DFT results

[r²SCAN+rVV10] C24H20BCs (No. 121): nearest neighbours (C–H) = 1.08 Å, nearest neighbours (C–C) = 1.39 Å, nearest neighbours (B–C) = 1.64 Å, nearest neighbours (Cs–C) = 3.40 Å
[r2SCAN meta-GGA] C6Cs2FeN6Yb (No. 225): bulk modulus = 48 GPa
[r²SCAN+rVV10] Br6GeKSc (No. 163): mean electron mass = 40.00 m_e
[r2SCAN meta-GGA] AsSc4SeTe2 (No. 10): electrons per atom (filled shells, Sc 3d) = 1.9, band centre from the Fermi level (filled shells, Sc 3d) = -2.91 eV, electrons per atom (filled shells, As 4s) = 1.6, band centre from the Fermi level (filled shells, As 4s) = -11.78 eV, electrons per atom (filled shells, As 4p) = 4.1, band centre from the Fermi level (filled shells, As 4p) = -3.66 eV